Relaxed structures from a DFT study of these cases:
- tetrakis(ethylmethylamido)hafnium adsorbed on TiN(111), with a full layer of O in the places of the next N, and H on one O in three
- the reaction O-H* + Hf(NEtMe)4 → O-Hf(NEtMe)3* + HNEtMe (with further changes of bonds; Hf(NEtMe)4 = tetrakis(ethylmethylamido)hafnium) on TiN(111), with a full layer of O in the places of the next N, and H on one O in three

They can include metastable forms and reference structures, such as a clean host or a free molecule. Learned potentials proposed many of the starting structures, and made any amorphous part.

A slab (C12H39HfN67O42Ti84), relaxed in r2SCAN+rVV10 with the first 84 atoms held:
245
Lattice="13.6884 0 0 -6.8442 11.8545 0 0 0 32.5" pbc="T T F"
O 4.563 0 6
O 1.63 0.564 6
O 12.385 1.129 6
O 9.452 1.694 6
O 6.518 2.258 6
O 3.585 2.822 6
O 0.652 3.387 6
O -2.281 3.952 6
O 8.474 4.516 6
O 5.541 5.08 6
O 2.607 5.645 6
O -0.326 6.21 6
O -3.259 6.774 6
O 7.496 7.338 6
O 4.563 7.903 6
O 1.63 8.468 6
O -1.304 9.032 6
O -4.237 9.596 6
O 6.518 10.161 6
O 3.585 10.726 6
O 0.652 11.29 6
Ti 9.126 0 6.95
Ti 6.192 0.564 6.95
Ti 3.259 1.129 6.95
Ti 0.326 1.694 6.95
Ti 11.081 2.258 6.95
Ti 8.148 2.822 6.95
Ti 5.215 3.387 6.95
Ti 2.281 3.952 6.95
Ti -0.652 4.516 6.95
Ti 10.103 5.08 6.95
Ti 7.17 5.645 6.95
Ti 4.237 6.21 6.95
Ti 1.304 6.774 6.95
Ti -1.63 7.338 6.95
Ti -4.563 7.903 6.95
Ti 6.192 8.468 6.95
Ti 3.259 9.032 6.95
Ti 0.326 9.596 6.95
Ti -2.607 10.161 6.95
Ti -5.541 10.726 6.95
Ti 5.215 11.29 6.95
N 0 0 8.17
N 10.755 0.564 8.17
N 7.822 1.129 8.17
N 4.889 1.694 8.17
N 1.956 2.258 8.17
N -0.978 2.822 8.17
N 9.778 3.387 8.17
N 6.844 3.952 8.17
N 3.911 4.516 8.17
N 0.978 5.08 8.17
N -1.956 5.645 8.17
N 8.8 6.21 8.17
N 5.866 6.774 8.17
N 2.933 7.338 8.17
N 0 7.903 8.17
N -2.933 8.468 8.17
N 7.822 9.032 8.17
N 4.889 9.596 8.17
N 1.956 10.161 8.17
N -0.978 10.726 8.17
N -3.911 11.29 8.17
Ti 4.563 0 9.389
Ti 1.63 0.564 9.389
Ti 12.385 1.129 9.389
Ti 9.452 1.694 9.389
Ti 6.518 2.258 9.389
Ti 3.585 2.822 9.389
Ti 0.652 3.387 9.389
Ti -2.281 3.952 9.389
Ti 8.474 4.516 9.389
Ti 5.541 5.08 9.389
Ti 2.607 5.645 9.389
Ti -0.326 6.21 9.389
Ti -3.259 6.774 9.389
Ti 7.496 7.338 9.389
Ti 4.563 7.903 9.389
Ti 1.63 8.468 9.389
Ti -1.304 9.032 9.389
Ti -4.237 9.596 9.389
Ti 6.518 10.161 9.389
Ti 3.585 10.726 9.389
Ti 0.652 11.29 9.389
N 9.122 0.003 10.614
N 6.196 0.566 10.614
N 3.258 1.127 10.611
N 0.324 1.693 10.615
N 11.087 2.262 10.613
N 8.147 2.819 10.614
N 5.208 3.391 10.613
N 2.282 3.952 10.615
N -0.652 4.518 10.614
N 10.102 5.083 10.611
N 7.172 5.645 10.609
N 4.239 6.21 10.615
N 1.305 6.775 10.616
N -1.63 7.341 10.614
N 9.124 7.901 10.613
N 6.19 8.471 10.613
N 3.261 9.033 10.612
N 0.326 9.589 10.613
N -2.608 10.164 10.608
N -5.539 10.726 10.612
N 5.211 11.289 10.609
Ti 10.755 0.575 11.831
Ti 4.888 1.698 11.831
Ti 1.957 2.265 11.831
Ti -0.969 2.826 11.845
Ti 9.78 3.387 11.832
Ti 6.836 3.948 11.832
Ti 3.908 4.528 11.846
Ti 0.978 5.08 11.847
Ti -1.951 5.642 11.833
Ti 5.873 6.775 11.838
Ti 2.929 7.338 11.835
Ti -0.005 7.895 11.845
Ti -2.935 8.474 11.836
Ti 7.82 9.032 11.818
Ti 1.952 10.159 11.833
Ti -0.969 10.719 11.83
Ti 6.837 11.85 11.835
Ti 7.822 1.129 11.857
Ti 8.797 6.217 11.853
Ti 4.894 9.597 11.856
Ti -3.915 11.285 11.854
N 1.636 0.56 13.054
N 12.382 1.135 13.068
N 9.439 1.691 13.069
N 6.527 2.249 13.068
N 3.585 2.82 13.075
N 0.634 3.38 13.072
N -2.282 3.952 13.075
N 8.477 4.525 13.052
N 5.534 5.076 13.068
N 2.623 5.634 13.074
N -0.324 6.23 13.074
N -3.268 6.774 13.055
N 7.494 7.35 13.06
N 4.566 7.914 13.059
N 1.63 8.469 13.077
N -1.298 9.029 13.069
N -4.242 9.592 13.057
N 6.524 10.16 13.062
N 3.591 10.72 13.056
N 0.655 11.302 13.068
N -2.289 11.853 13.052
Ti 6.111 0.536 14.246
Ti 0.376 1.633 14.242
Ti 11.004 2.234 14.244
Ti 8.163 2.908 14.246
Ti 5.276 3.333 14.243
Ti 2.2 3.917 14.244
Ti -0.643 4.606 14.247
Ti 7.14 5.634 14.243
Ti 4.268 6.286 14.244
Ti 1.377 6.723 14.247
Ti -1.713 7.328 14.249
Ti -4.544 7.92 14.236
Ti 6.187 8.458 14.243
Ti 0.341 9.677 14.246
Ti -5.555 10.732 14.238
Ti 2.344 11.801 14.246
Ti 3.264 1.142 14.292
Ti 10.119 5.065 14.281
Ti 3.242 9.034 14.291
Ti -2.585 10.147 14.253
Ti 5.214 11.315 14.261
O -3.899 11.278 15.248
O 10.761 0.566 15.276
O 4.883 1.693 15.278
O 1.955 2.243 15.281
O 9.778 3.393 15.281
O 6.841 3.959 15.273
O 0.978 5.081 15.276
O -1.966 5.652 15.281
O 8.789 6.213 15.256
O 5.9 6.776 15.295
O 2.945 7.345 15.284
O -2.948 8.481 15.297
O 4.889 9.61 15.279
O 1.956 10.159 15.28
O -0.983 10.718 15.277
O 6.828 11.844 15.276
O 7.821 1.13 15.379
O -0.978 2.826 15.383
O 3.909 4.514 15.384
O 0.002 7.902 15.385
O 7.831 9.061 15.629
H 7.825 1.122 16.34
H -0.977 2.852 16.343
H 3.877 4.476 16.343
H 0.031 7.89 16.345
H 8.453 6.583 16.589
H -4.087 10.539 16.649
H 5.345 9.591 16.761
H -6.099 11.611 17.209
H 2.195 0.71 17.314
H 5.419 7.223 17.292
H -1.977 9.183 17.307
H 11.991 0.122 17.38
H 3.898 8.063 17.357
H 10.159 5.667 17.461
H 6.597 5.604 17.586
H -3.324 7.386 17.588
H 8.069 4.659 17.695
N 8.373 6.738 17.674
Hf 7.779 8.871 17.68
N -4.349 10.493 17.667
C 4.871 7.985 17.85
N 5.574 9.298 17.762
H -2.589 11.577 17.838
C -5.171 11.723 17.779
C 9.816 6.545 18.021
C 7.571 5.558 18.069
C -2.1 9.55 18.328
H 3.781 10.096 18.44
C -3.048 10.727 18.358
C 5.18 11.709 18.439
C 4.846 10.249 18.649
H -1.122 9.877 18.688
H 1.461 0.093 18.822
H 12.996 0.115 18.852
H 4.739 7.701 18.892
H 11.273 0.459 18.952
H -2.443 8.741 18.973
H 7.456 5.491 19.15
H -3.252 11.037 19.384
C -3.585 6.387 19.498
H -2.509 6.28 19.641
H 6.69 7.4 19.563
N 7.896 9.136 19.742
H 5.028 9.948 19.684
H 9.631 5.493 19.909
H -3.921 7.254 20.067
C 7.105 8.064 20.328
H -5.015 10.974 20.339
C -5.36 10.045 20.787
H 6.251 8.451 20.905
H 7.69 7.414 20.992
H -3.347 9.304 21.118
H 7.461 10.314 21.413
C -4.252 9.51 21.692
H -4.546 8.591 22.202
H -4.006 10.246 22.46

A slab (C12H39HfN67O42Ti84), relaxed in r2SCAN+rVV10 with the first 84 atoms held:
245
Lattice="13.6884 0 0 -6.8442 11.8545 0 0 0 32.5" pbc="T T F"
O 4.563 0 6
O 1.63 0.564 6
O 12.385 1.129 6
O 9.452 1.694 6
O 6.518 2.258 6
O 3.585 2.822 6
O 0.652 3.387 6
O -2.281 3.952 6
O 8.474 4.516 6
O 5.541 5.08 6
O 2.607 5.645 6
O -0.326 6.21 6
O -3.259 6.774 6
O 7.496 7.338 6
O 4.563 7.903 6
O 1.63 8.468 6
O -1.304 9.032 6
O -4.237 9.596 6
O 6.518 10.161 6
O 3.585 10.726 6
O 0.652 11.29 6
Ti 9.126 0 6.95
Ti 6.192 0.564 6.95
Ti 3.259 1.129 6.95
Ti 0.326 1.694 6.95
Ti 11.081 2.258 6.95
Ti 8.148 2.822 6.95
Ti 5.215 3.387 6.95
Ti 2.281 3.952 6.95
Ti -0.652 4.516 6.95
Ti 10.103 5.08 6.95
Ti 7.17 5.645 6.95
Ti 4.237 6.21 6.95
Ti 1.304 6.774 6.95
Ti -1.63 7.338 6.95
Ti -4.563 7.903 6.95
Ti 6.192 8.468 6.95
Ti 3.259 9.032 6.95
Ti 0.326 9.596 6.95
Ti -2.607 10.161 6.95
Ti -5.541 10.726 6.95
Ti 5.215 11.29 6.95
N 0 0 8.17
N 10.755 0.564 8.17
N 7.822 1.129 8.17
N 4.889 1.694 8.17
N 1.956 2.258 8.17
N -0.978 2.822 8.17
N 9.778 3.387 8.17
N 6.844 3.952 8.17
N 3.911 4.516 8.17
N 0.978 5.08 8.17
N -1.956 5.645 8.17
N 8.8 6.21 8.17
N 5.866 6.774 8.17
N 2.933 7.338 8.17
N 0 7.903 8.17
N -2.933 8.468 8.17
N 7.822 9.032 8.17
N 4.889 9.596 8.17
N 1.956 10.161 8.17
N -0.978 10.726 8.17
N -3.911 11.29 8.17
Ti 4.563 0 9.389
Ti 1.63 0.564 9.389
Ti 12.385 1.129 9.389
Ti 9.452 1.694 9.389
Ti 6.518 2.258 9.389
Ti 3.585 2.822 9.389
Ti 0.652 3.387 9.389
Ti -2.281 3.952 9.389
Ti 8.474 4.516 9.389
Ti 5.541 5.08 9.389
Ti 2.607 5.645 9.389
Ti -0.326 6.21 9.389
Ti -3.259 6.774 9.389
Ti 7.496 7.338 9.389
Ti 4.563 7.903 9.389
Ti 1.63 8.468 9.389
Ti -1.304 9.032 9.389
Ti -4.237 9.596 9.389
Ti 6.518 10.161 9.389
Ti 3.585 10.726 9.389
Ti 0.652 11.29 9.389
N 9.123 0.003 10.613
N 6.196 0.566 10.612
N 3.258 1.126 10.612
N 0.322 1.697 10.613
N 11.085 2.26 10.613
N 8.147 2.819 10.613
N 5.211 3.39 10.612
N 2.285 3.953 10.613
N -0.652 4.512 10.613
N 10.1 5.083 10.613
N 7.173 5.647 10.612
N 4.236 6.206 10.612
N 1.301 6.777 10.613
N -1.626 7.34 10.612
N 9.124 7.899 10.612
N 6.189 8.471 10.613
N 3.263 9.034 10.613
N 0.326 9.593 10.613
N -2.611 10.164 10.612
N -5.537 10.728 10.612
N 5.214 11.287 10.614
Ti 0.001 0.001 11.836
Ti 10.755 0.565 11.836
Ti 4.888 1.695 11.832
Ti 1.955 2.258 11.834
Ti 9.778 3.387 11.835
Ti 6.844 3.952 11.833
Ti 3.911 4.519 11.85
Ti 0.977 5.082 11.834
Ti -1.955 5.645 11.834
Ti 5.865 6.775 11.833
Ti 2.934 7.339 11.835
Ti -2.933 8.468 11.832
Ti 7.822 9.035 11.833
Ti 1.956 10.163 11.836
Ti -0.978 10.726 11.832
Ti 7.822 1.13 11.851
Ti -0.979 2.824 11.852
Ti 8.799 6.211 11.85
Ti 0 7.903 11.851
Ti 4.887 9.598 11.85
Ti -3.911 11.291 11.851
N 1.638 0.557 13.068
N 12.387 1.142 13.068
N 9.439 1.69 13.07
N 6.528 2.252 13.066
N 3.586 2.834 13.066
N 0.64 3.385 13.068
N -2.272 3.944 13.069
N 8.475 4.528 13.067
N 5.528 5.078 13.067
N 2.616 5.638 13.068
N -0.323 6.222 13.068
N -3.27 6.771 13.065
N 7.504 7.332 13.065
N 4.565 7.917 13.067
N 1.618 8.464 13.068
N -1.294 9.024 13.066
N -4.236 9.61 13.065
N 6.509 10.16 13.069
N 3.594 10.719 13.07
N 0.655 11.302 13.067
N -2.293 11.851 13.064
Ti 6.117 0.538 14.241
Ti 3.271 1.203 14.248
Ti 0.387 1.643 14.249
Ti 5.275 3.336 14.245
Ti 2.204 3.928 14.249
Ti 10.164 5.03 14.247
Ti 7.093 5.621 14.25
Ti 4.252 6.292 14.249
Ti -1.706 7.314 14.249
Ti -4.547 7.983 14.245
Ti 6.252 8.417 14.245
Ti -2.552 10.111 14.244
Ti 11.004 2.234 14.251
Ti 8.163 2.904 14.253
Ti -0.638 4.599 14.253
Ti 1.365 6.723 14.251
Ti 3.183 9.008 14.251
Ti 0.34 9.677 14.25
Ti -5.611 10.704 14.256
Ti 5.23 11.371 14.251
Ti 2.342 11.804 14.254
O 0.001 0.002 15.274
O 10.757 0.565 15.271
O 4.887 1.697 15.26
O 1.955 2.262 15.266
O 9.777 3.389 15.269
O 6.842 3.952 15.27
O 0.978 5.082 15.27
O -1.957 5.648 15.272
O 5.868 6.777 15.27
O 2.934 7.34 15.27
O -2.935 8.467 15.268
O 7.821 9.035 15.26
O 1.953 10.162 15.272
O -0.981 10.722 15.266
O 7.817 1.129 15.38
O -0.977 2.822 15.384
O 3.911 4.517 15.382
O 8.798 6.21 15.363
O 0.001 7.904 15.38
O 4.891 9.597 15.385
O -3.899 11.286 15.391
H 7.778 1.117 16.343
H -0.976 2.81 16.346
H 3.912 4.524 16.345
H 8.827 6.219 16.328
H -0.004 7.902 16.344
H 4.888 9.589 16.348
H -3.838 11.26 16.358
H 3.584 1.607 17.315
H 7.503 7.951 17.336
H 5.813 1.533 17.519
H -1.844 9.385 17.524
H 7.047 10.477 17.504
H -0.693 11.655 17.51
H -3.811 7.173 17.703
H 2.047 0.929 17.832
H -1.4 7.723 17.91
C 6.089 0.684 18.148
C 3.039 1.222 18.184
H 8.678 5.935 18.207
C 7.963 7.971 18.334
C -1.387 8.758 18.298
C 9.074 6.937 18.408
H -0.338 9.08 18.392
C 7.351 10.283 18.543
H 7.073 0.88 18.587
N -5.264 9.308 18.634
N 3.721 0.109 18.818
H 2.907 2.063 18.886
H 7.161 7.691 19.042
H -6.024 11.253 18.96
H 6.466 9.971 19.12
C 5.068 0.468 19.264
H 9.531 6.9 19.399
N -2.124 8.844 19.544
Hf -3.683 10.149 19.596
H 5.017 1.374 19.888
H -1.4 11.524 19.921
H -1.541 6.931 20.169
H 0.495 8.407 20.419
C -1.631 7.953 20.576
H 8.716 8.299 21.213
C -0.292 8.374 21.175
H 2.913 1.113 21.293
H -2.375 7.906 21.378
H -0.375 9.367 21.624
N -4.269 10.265 21.552
H 0.023 7.672 21.95
C -4.961 9.064 21.996
H 4.367 0.454 22.05
C 3.31 0.675 22.211
H 7.68 9.269 22.263
C -4.294 11.275 22.588
H -5.339 11.534 22.832
H -4.476 8.622 22.88
H 3.238 1.42 23.006
H -3.869 10.859 23.516

A slab (C12H39HfN67O42Ti84), relaxed in r2SCAN+rVV10 with the first 84 atoms held:
245
Lattice="13.6884 0 0 -6.8442 11.8545 0 0 0 32.5" pbc="T T F"
O 4.563 0 6
O 1.63 0.564 6
O 12.385 1.129 6
O 9.452 1.694 6
O 6.518 2.258 6
O 3.585 2.822 6
O 0.652 3.387 6
O -2.281 3.952 6
O 8.474 4.516 6
O 5.541 5.08 6
O 2.607 5.645 6
O -0.326 6.21 6
O -3.259 6.774 6
O 7.496 7.338 6
O 4.563 7.903 6
O 1.63 8.468 6
O -1.304 9.032 6
O -4.237 9.596 6
O 6.518 10.161 6
O 3.585 10.726 6
O 0.652 11.29 6
Ti 9.126 0 6.95
Ti 6.192 0.564 6.95
Ti 3.259 1.129 6.95
Ti 0.326 1.694 6.95
Ti 11.081 2.258 6.95
Ti 8.148 2.822 6.95
Ti 5.215 3.387 6.95
Ti 2.281 3.952 6.95
Ti -0.652 4.516 6.95
Ti 10.103 5.08 6.95
Ti 7.17 5.645 6.95
Ti 4.237 6.21 6.95
Ti 1.304 6.774 6.95
Ti -1.63 7.338 6.95
Ti -4.563 7.903 6.95
Ti 6.192 8.468 6.95
Ti 3.259 9.032 6.95
Ti 0.326 9.596 6.95
Ti -2.607 10.161 6.95
Ti -5.541 10.726 6.95
Ti 5.215 11.29 6.95
N 0 0 8.17
N 10.755 0.564 8.17
N 7.822 1.129 8.17
N 4.889 1.694 8.17
N 1.956 2.258 8.17
N -0.978 2.822 8.17
N 9.778 3.387 8.17
N 6.844 3.952 8.17
N 3.911 4.516 8.17
N 0.978 5.08 8.17
N -1.956 5.645 8.17
N 8.8 6.21 8.17
N 5.866 6.774 8.17
N 2.933 7.338 8.17
N 0 7.903 8.17
N -2.933 8.468 8.17
N 7.822 9.032 8.17
N 4.889 9.596 8.17
N 1.956 10.161 8.17
N -0.978 10.726 8.17
N -3.911 11.29 8.17
Ti 4.563 0 9.389
Ti 1.63 0.564 9.389
Ti 12.385 1.129 9.389
Ti 9.452 1.694 9.389
Ti 6.518 2.258 9.389
Ti 3.585 2.822 9.389
Ti 0.652 3.387 9.389
Ti -2.281 3.952 9.389
Ti 8.474 4.516 9.389
Ti 5.541 5.08 9.389
Ti 2.607 5.645 9.389
Ti -0.326 6.21 9.389
Ti -3.259 6.774 9.389
Ti 7.496 7.338 9.389
Ti 4.563 7.903 9.389
Ti 1.63 8.468 9.389
Ti -1.304 9.032 9.389
Ti -4.237 9.596 9.389
Ti 6.518 10.161 9.389
Ti 3.585 10.726 9.389
Ti 0.652 11.29 9.389
N 9.125 0 10.612
N 6.197 0.569 10.614
N 3.256 1.128 10.615
N 0.32 1.697 10.611
N 11.083 2.26 10.613
N 8.149 2.821 10.612
N 5.213 3.389 10.611
N 2.284 3.953 10.611
N -0.652 4.514 10.614
N 10.102 5.085 10.616
N 7.17 5.646 10.614
N 4.238 6.206 10.609
N 1.303 6.775 10.612
N -1.628 7.342 10.608
N 9.122 7.899 10.612
N 6.19 8.472 10.614
N 3.263 9.031 10.617
N 0.325 9.593 10.611
N -2.61 10.163 10.614
N -5.537 10.726 10.613
N 5.216 11.29 10.613
Ti 0.003 0 11.836
Ti 10.754 0.565 11.84
Ti 7.833 1.132 11.841
Ti 4.895 1.687 11.828
Ti 1.944 2.262 11.836
Ti 9.773 3.389 11.834
Ti 6.847 3.947 11.832
Ti 0.978 5.077 11.823
Ti -1.954 5.649 11.834
Ti 8.793 6.207 11.849
Ti 5.867 6.783 11.833
Ti 2.937 7.332 11.835
Ti -2.943 8.465 11.828
Ti 7.822 9.032 11.839
Ti 4.887 9.604 11.846
Ti 1.957 10.17 11.828
Ti -0.975 10.733 11.83
Ti -0.976 2.83 11.857
Ti 3.906 4.519 11.854
Ti 0.002 7.896 11.856
Ti -3.908 11.295 11.855
N 1.638 0.558 13.068
N 12.387 1.145 13.065
N 9.437 1.691 13.07
N 6.517 2.258 13.072
N 3.59 2.833 13.053
N 0.655 3.393 13.069
N -2.27 3.947 13.063
N 8.481 4.531 13.07
N 5.532 5.077 13.057
N 2.604 5.648 13.063
N -0.324 6.216 13.051
N -3.261 6.774 13.07
N 7.508 7.331 13.069
N 4.562 7.901 13.073
N 1.622 8.467 13.054
N -1.297 9.03 13.053
N -4.236 9.611 13.068
N 6.503 10.154 13.07
N 3.594 10.712 13.07
N 0.65 11.289 13.072
N -2.294 11.853 13.068
Ti 6.117 0.542 14.238
Ti 3.265 1.217 14.241
Ti 0.382 1.654 14.235
Ti 8.163 2.905 14.244
Ti 2.273 3.949 14.246
Ti -0.639 4.58 14.219
Ti 10.182 5.039 14.247
Ti 7.092 5.62 14.243
Ti 1.322 6.766 14.244
Ti -4.544 7.985 14.247
Ti 6.249 8.407 14.248
Ti 3.183 8.992 14.246
Ti -2.543 10.108 14.241
Ti -5.62 10.7 14.249
Ti 5.229 11.374 14.246
Ti 2.335 11.797 14.241
Ti 11.005 2.229 14.255
Ti 5.228 3.387 14.297
Ti 4.239 6.219 14.278
Ti -1.655 7.335 14.262
Ti 0.328 9.616 14.292
O -0.006 7.901 15.241
O 0.003 0.006 15.276
O 10.753 0.563 15.278
O 4.89 1.699 15.271
O 1.961 2.273 15.286
O -0.992 2.833 15.316
O 9.782 3.394 15.275
O 6.842 3.949 15.275
O 3.913 4.503 15.266
O -1.935 5.651 15.297
O 5.857 6.773 15.28
O 2.928 7.336 15.285
O -2.93 8.465 15.273
O 7.821 9.03 15.274
O 1.952 10.152 15.275
O -0.973 10.725 15.274
O 7.822 1.13 15.379
O 8.801 6.209 15.383
O 4.888 9.599 15.381
O -3.907 11.293 15.381
O 0.971 5.076 15.575
H 7.82 1.127 16.341
H -0.896 3.065 16.289
H 8.774 6.212 16.344
H 4.901 9.616 16.342
H -3.892 11.278 16.342
H 0.074 7.207 16.632
H 3.277 4.066 16.832
H 2.995 6.426 17.213
H -0.092 1.325 17.272
H 4.223 1.96 17.379
H 1.292 2.356 17.404
H 10.734 4.526 17.361
H 4.569 5.74 17.495
H -1.673 8.137 17.473
H 1.917 8.179 17.617
H 0.449 9.143 17.593
Hf 0.77 4.892 17.722
H -1.871 6.419 17.658
N 0.117 7.066 17.677
H 11.42 2.152 17.756
N 2.974 4.37 17.776
C 0.328 2.136 17.88
N -0.541 3.319 17.865
C 3.542 5.739 17.869
C -1.317 7.274 18.048
C 0.918 8.262 18.041
H 2.83 1.51 18.378
C 3.777 2.045 18.373
C 11.818 2.97 18.374
C 10.836 4.12 18.369
H 9.854 3.764 18.684
C 3.639 3.497 18.79
H 0.5 1.757 18.895
H 4.644 3.905 18.943
H 3.522 6.075 18.902
H 4.439 1.544 19.083
H -2.544 4.911 19.055
H 0.972 8.391 19.118
H 11.926 2.564 19.392
C -1.571 7.469 19.528
H 3.092 3.606 19.729
H -2.648 7.524 19.698
N 0.902 5.061 19.805
H 1.955 6.889 19.895
H -1.137 8.4 19.898
H -1.171 6.642 20.112
H 0.252 3.107 20.195
C 1.553 6.123 20.552
C 0.503 4.011 20.743
H -1.578 4.538 21.056
H 2.39 5.731 21.152
H 0.873 6.629 21.25
H 1.365 3.754 21.383
C -0.678 4.359 21.646
H -0.882 3.528 22.326
H -0.489 5.243 22.257

A slab (C12H39HfN67O42Ti84), relaxed in r2SCAN+rVV10 with the first 84 atoms held:
245
Lattice="13.6884 0 0 -6.8442 11.8545 0 0 0 32.5" pbc="T T F"
O 4.563 0 6
O 1.63 0.564 6
O 12.385 1.129 6
O 9.452 1.694 6
O 6.518 2.258 6
O 3.585 2.822 6
O 0.652 3.387 6
O -2.281 3.952 6
O 8.474 4.516 6
O 5.541 5.08 6
O 2.607 5.645 6
O -0.326 6.21 6
O -3.259 6.774 6
O 7.496 7.338 6
O 4.563 7.903 6
O 1.63 8.468 6
O -1.304 9.032 6
O -4.237 9.596 6
O 6.518 10.161 6
O 3.585 10.726 6
O 0.652 11.29 6
Ti 9.126 0 6.95
Ti 6.192 0.564 6.95
Ti 3.259 1.129 6.95
Ti 0.326 1.694 6.95
Ti 11.081 2.258 6.95
Ti 8.148 2.822 6.95
Ti 5.215 3.387 6.95
Ti 2.281 3.952 6.95
Ti -0.652 4.516 6.95
Ti 10.103 5.08 6.95
Ti 7.17 5.645 6.95
Ti 4.237 6.21 6.95
Ti 1.304 6.774 6.95
Ti -1.63 7.338 6.95
Ti -4.563 7.903 6.95
Ti 6.192 8.468 6.95
Ti 3.259 9.032 6.95
Ti 0.326 9.596 6.95
Ti -2.607 10.161 6.95
Ti -5.541 10.726 6.95
Ti 5.215 11.29 6.95
N 0 0 8.17
N 10.755 0.564 8.17
N 7.822 1.129 8.17
N 4.889 1.694 8.17
N 1.956 2.258 8.17
N -0.978 2.822 8.17
N 9.778 3.387 8.17
N 6.844 3.952 8.17
N 3.911 4.516 8.17
N 0.978 5.08 8.17
N -1.956 5.645 8.17
N 8.8 6.21 8.17
N 5.866 6.774 8.17
N 2.933 7.338 8.17
N 0 7.903 8.17
N -2.933 8.468 8.17
N 7.822 9.032 8.17
N 4.889 9.596 8.17
N 1.956 10.161 8.17
N -0.978 10.726 8.17
N -3.911 11.29 8.17
Ti 4.563 0 9.389
Ti 1.63 0.564 9.389
Ti 12.385 1.129 9.389
Ti 9.452 1.694 9.389
Ti 6.518 2.258 9.389
Ti 3.585 2.822 9.389
Ti 0.652 3.387 9.389
Ti -2.281 3.952 9.389
Ti 8.474 4.516 9.389
Ti 5.541 5.08 9.389
Ti 2.607 5.645 9.389
Ti -0.326 6.21 9.389
Ti -3.259 6.774 9.389
Ti 7.496 7.338 9.389
Ti 4.563 7.903 9.389
Ti 1.63 8.468 9.389
Ti -1.304 9.032 9.389
Ti -4.237 9.596 9.389
Ti 6.518 10.161 9.389
Ti 3.585 10.726 9.389
Ti 0.652 11.29 9.389
N 9.124 0.002 10.61
N 6.194 0.566 10.61
N 3.258 1.125 10.615
N 0.323 1.697 10.614
N 11.085 2.26 10.613
N 8.147 2.821 10.609
N 5.212 3.39 10.615
N 2.285 3.953 10.613
N -0.653 4.512 10.613
N 10.1 5.085 10.612
N 7.175 5.648 10.611
N 4.235 6.205 10.613
N 1.298 6.776 10.613
N -1.627 7.34 10.613
N -4.562 7.904 10.612
N 6.191 8.469 10.611
N 3.263 9.032 10.612
N 0.325 9.594 10.614
N -2.611 10.167 10.614
N -5.541 10.728 10.612
N 5.214 11.286 10.614
Ti -0.001 0.002 11.841
Ti 10.76 0.561 11.829
Ti 7.822 1.13 11.849
Ti 4.885 1.691 11.832
Ti 1.955 2.259 11.841
Ti 9.779 3.394 11.828
Ti 6.847 3.96 11.83
Ti 0.976 5.08 11.836
Ti -1.956 5.645 11.836
Ti 8.801 6.218 11.846
Ti 5.866 6.773 11.832
Ti 2.929 7.337 11.833
Ti -2.93 8.473 11.836
Ti 7.823 9.034 11.836
Ti 4.892 9.595 11.847
Ti 1.963 10.159 11.831
Ti -0.984 10.727 11.834
Ti -3.922 11.288 11.846
Ti -0.982 2.822 11.858
Ti 3.911 4.514 11.855
Ti 0 7.908 11.854
N 9.446 1.693 13.05
N 4.569 0.004 13.077
N 1.642 0.556 13.072
N 12.387 1.138 13.069
N 6.522 2.25 13.057
N 3.588 2.835 13.069
N 0.638 3.382 13.071
N -2.274 3.947 13.065
N 8.474 4.519 13.068
N 5.529 5.078 13.066
N 2.616 5.636 13.07
N -0.324 6.221 13.07
N -3.273 6.77 13.066
N 7.507 7.328 13.064
N 4.563 7.916 13.062
N 1.616 8.462 13.065
N -1.295 9.026 13.068
N -4.232 9.615 13.069
N 6.504 10.161 13.069
N 3.586 10.728 13.071
N 0.65 11.301 13.057
Ti 3.285 1.208 14.247
Ti 11.007 2.237 14.234
Ti 5.277 3.334 14.243
Ti 2.202 3.924 14.249
Ti -0.638 4.593 14.248
Ti 10.154 5.018 14.241
Ti 7.094 5.615 14.243
Ti 4.255 6.294 14.246
Ti -1.714 7.317 14.246
Ti -4.547 7.989 14.241
Ti 6.258 8.414 14.235
Ti 3.176 9.011 14.236
Ti 0.34 9.678 14.238
Ti -2.538 10.118 14.248
Ti 5.218 11.373 14.244
Ti 6.194 0.566 14.312
Ti 0.386 1.64 14.252
Ti 8.149 2.84 14.261
Ti 1.367 6.721 14.251
Ti -5.623 10.703 14.253
Ti 2.292 11.847 14.27
O 13.68 0.002 15.287
O 10.739 0.583 15.308
O 7.84 1.136 15.284
O 4.898 1.693 15.282
O 1.963 2.256 15.272
O 9.775 3.38 15.299
O 6.846 3.953 15.272
O 0.973 5.078 15.285
O -1.964 5.653 15.261
O 5.869 6.774 15.272
O 2.934 7.344 15.273
O -2.933 8.473 15.274
O 7.819 9.031 15.276
O 1.964 10.166 15.27
O -0.971 10.734 15.282
O -0.988 2.811 15.383
O 3.911 4.518 15.38
O 8.798 6.215 15.383
O -0.002 7.906 15.38
O 4.886 9.574 15.361
O -3.911 11.292 15.385
H -1.039 2.746 16.347
H 3.907 4.521 16.342
H 8.782 6.278 16.342
H -0.002 7.915 16.342
H 4.894 9.465 16.316
H -3.904 11.289 16.346
H 8.664 1.493 16.856
H 1.339 10.909 17.239
H 4.128 11.45 17.247
H -0.945 4.678 17.347
H 7.32 3.291 17.38
H 11.01 4.5 17.355
H 0.895 3.348 17.479
H 8.988 3.761 17.635
H 5.728 10.838 17.606
H 0.54 1.632 17.695
H 6.66 0.974 17.779
N 8.631 1.688 17.875
C 8.197 3.103 18.003
C -1.795 4.426 17.989
C 4.73 10.978 18.041
C 0.756 2.563 18.226
H 4.271 9.995 18.246
C 1.111 11.182 18.271
C 7.558 0.783 18.378
N -1.667 3.093 18.564
H 0.286 10.552 18.608
H 1.709 2.439 18.748
H -1.848 5.194 18.772
Hf 10.63 1.669 18.905
H 1.983 10.951 18.891
H 7.98 3.316 19.051
C -0.358 2.899 19.207
N 4.76 11.807 19.232
H 7.07 10.196 19.323
H 7.348 1.072 19.411
H 0.611 0.001 19.783
H -0.106 3.812 19.767
H -0.444 2.098 19.951
C 6.936 10.949 20.101
H 9.993 4.746 20.169
C 5.459 11.232 20.362
H 4.964 10.294 20.666
H 9.375 0.01 20.788
N 9.953 2.05 20.772
H -2.131 4.338 20.876
H 7.415 10.577 21.009
C 10.497 4.459 21.095
H 12.206 0.07 21.205
C 9.344 0.896 21.426
H 8.294 1.09 21.685
C 9.908 3.191 21.67
H 10.382 5.279 21.806
H 8.858 3.373 21.954
H 9.871 0.646 22.357
H 10.427 2.935 22.608
